Computed values

Task: estimate the r2SCAN+rVV10 result for RhIn2Sn (101) (P42/mnm, No. 136).
Answer: work function 4.4 eV

Q: What does DFT (r2SCAN) give for ScPd5Sn (113) (P4/mmm, No. 123)?
A: The work function is 4.5 eV.

Task: estimate the DFT (r2SCAN) result for Co2OsAl3 (10-10) (P-3m1, No. 164).
Answer: work function 4.4 eV

Q: What does DFT (r2SCAN) give for Co2NbAl (10-11) (P63/mmc, No. 194)?
A: The work function is 4.3 eV.

Q: What does DFT (r2SCAN) give for Ni2In2Ge (11-21) (P-3m1, No. 164) (NSP calculation)?
A: The work function is 4.4 eV.

Task: estimate the DFT (r2SCAN) result for Co5Pt4 (001) (Cmcm, No. 63).
Answer: work function 5.0 eV

Task: estimate the DFT (r2SCAN) result for HfAl2Si (112) (I4/mmm, No. 139).
Answer: work function 4.3 eV

Task: estimate the DFT (r2SCAN) result for MgRu (001) (P4/nmm, No. 129).
Answer: work function 3.3 eV

Task: estimate the DFT (r2SCAN) result for the (10-10) surface of Fe3GaGe2 (P6/mmm).
Answer: work function 4.5 eV

Task: estimate the DFT (r2SCAN) result for the (101) surface of HfNi (Pnma) (no spin).
Answer: work function 3.9 eV

Task: estimate the DFT (r2SCAN) result for V3Ge5As (201) (C2, No. 5).
Answer: work function 4.4 eV

Q: What does r2SCAN+rVV10 give for CsRbPdGe2 (102) (Pmma, No. 51)?
A: The work function is 2.2 eV.

Task: estimate the DFT (r2SCAN) result for Pt5Zn3 (110) (Cmmm, No. 65).
Answer: work function 5.0 eV

Q: What does DFT (r2SCAN) give for HfGeSi (001) (Cmcm, No. 63)?
A: The work function is 4.4 eV.

Q: What does r2SCAN+U+rVV10 give for Cu11O12 (001) (P-1, No. 2)?
A: The work function is 6.6 eV.

Task: estimate the DFT (r2SCAN) result for La3As2S (103) (Immm, No. 71).
Answer: work function 2.7 eV

Q: What does DFT (r2SCAN) give for Mo2MnSi2 (211) (P4/mbm, No. 127)?
A: The work function is 4.5 eV.

Q: What does DFT (r2SCAN) give for the (001) surface of Ni5Be6 (Immm) (no spin)?
A: The work function is 5.0 eV.

Task: estimate the r2SCAN+rVV10 result for Th2GeSe (001) (I41/amd, No. 141).
Answer: work function 3.2 eV

Q: What does DFT (r2SCAN) give for the (001) surface of Y3Ni2RhSb3 (I-4m2) (no spin)?
A: The work function is 3.7 eV.

Q: What does DFT (r2SCAN) give for NdRuSi2 (100) (P21/m, No. 11)?
A: The work function is 3.0 eV.

Q: What does DFT-PBEsol give for RbHf2N3 (0001) (P-3m1, No. 164)?
A: The work function is 1.5 eV.

Task: estimate the DFT (r2SCAN) result for TiNi15Si4 (113) (P4/mmm, No. 123) (NSP calculation).
Answer: work function 4.8 eV

Q: What does DFT (r2SCAN) give for the (001) surface of KSc5Ir4Au2 (P4/mmm)?
A: The work function is 2.4 eV.